Calculated properties

orthorhombic dicobalt silicide(100) surface, 9.6 Å thick layer
functional: DFT-PBEsol
mean nearest-neighbour distance: 2.276 Å
separation of the film's two opposite outermost atomic planes: 8.766 Å
min. internuclear distance: 2.216 Å

trigonal In2PSb(11-20) surface [#156], 8.7 Å thick layer
functional: DFT-PBEsol
mean nearest-neighbour distance: 2.594 Å
separation of the film's two opposite outermost atomic planes: 7.647 Å
min. internuclear distance: 2.501 Å

TiSnO4 [Pmn21], (100) surface, 6.2 Å film
functional: DFT-PBEsol
mean nearest-neighbour distance: 1.875 Å
separation of the film's two opposite outermost atomic planes: 5.157 Å
min. internuclear distance: 1.780 Å

orthorhombic Ag2CuAl2(010) surface [#71], 5.9 Å thick layer
functional: DFT-PBE
mean nearest-neighbour distance: 2.652 Å
separation of the film's two opposite outermost atomic planes: 4.027 Å
min. internuclear distance: 2.596 Å